Computed values

We ran r2SCAN meta-GGA on Al2 N4 Sn1 Zn1 (I-4, #82) and found that its calculated band-gap energy is 2.21 eV.

We ran DFT-LDA on Te2 V3 (I4/mmm, #139) (remark: without LO-TO splitting) and found that its highest phonon wavenumber at q = 0 (without LO–TO splitting) is 341 cm^-1.

When Ge1 Mg2 Sb4 Si1 (I-4, #82) is calculated with r2SCAN meta-GGA (remark: without LO-TO splitting), the highest phonon wavenumber at q = 0 (without LO–TO splitting) is 331 cm^-1.

We ran MS1 on Co2 Si2 Ta1 Ti1 (Amm2, #38) ((010)-plane biaxial strain: -2.4%) and found that its density of states within about 0.2 eV of the Fermi energy is 0.705 states/eV per atom, its strain-induced change in total energy is 6.805 meV atom⁻¹ and its average in-plane normal stress (+ tensile, − compressive) is -3.189 GPa.

When Ga2 S1 Se2 (I41md, #109) is calculated with PET-OMat-S (machine-learned potential), the G_Hill is 16.96 GPa, the E_Hill is 41.92 GPa, the elastic stiffness coefficient c11 is 64.13 GPa, the elastic stiffness coefficient c12 is 15.03 GPa, the elastic stiffness coefficient c13 is 10.33 GPa and the elastic stiffness coefficient c33 is 43.49 GPa.

When Al2 As1 Ga1 In1 N3 (Cm, #8) is calculated with r2SCAN meta-GGA, the enthalpy of formation is -0.62 eV per atom.

When Al1 Pd1 Rh2 (P4/mmm, #123) is calculated with GGA-PBEsol, the elastic stiffness coefficient c13 is 209.0 GPa, the elastic stiffness coefficient c33 is 264.6 GPa, the elastic stiffness coefficient c44 is 145.8 GPa, the VRH Poisson's ratio is 0.331, the vL (polycrystal) is 5.774 km s⁻¹ and the polycrystalline shear wave velocity is 2.899 km s⁻¹.

When Au3 In1 Sc4 (R-3m, #166) ((10-10)-plane biaxial strain: -2%) is calculated with r2SCAN meta-GGA, the density of states within about 0.2 eV of the Fermi energy is 0.667 states/eV per atom, the strain-induced change in total energy is 8.058 meV atom⁻¹ and the average in-plane normal stress (+ tensile, − compressive) is -3.151 GPa.

When Cd1 Pb1 Se1 Te1 (R3m, #160) is calculated with GGA-PBEsol, the elastic stiffness coefficient c44 is 26.58 GPa, the VRH Poisson's ratio is 0.327, the vL (polycrystal) is 3.272 km s⁻¹, the polycrystalline shear wave velocity is 1.659 km s⁻¹ and the ΘD (elastic) is 183.2 K.

We ran HSE06 hybrid DFT on Hg2 Mg4 S1 Te5 (P1, #1) and found that its calculated band-gap energy is 1.90 eV.

Measurements on TiS2 (C6 (CdI2 type), P-3m1) find an optical gap of 0.7 eV (298 K, near-stoichiometric, slightly Ti-rich). When TiS2 (P42/mnm) is calculated with LDA+U, the calculated band-gap energy is 0.00 eV.

When Al2 Ca1 Pt3 (P6/mmm, #191) is calculated with DFT-LDA (remark: doubtful), the density of states within about 0.4 eV of the Fermi energy is 0.270 states/eV per atom.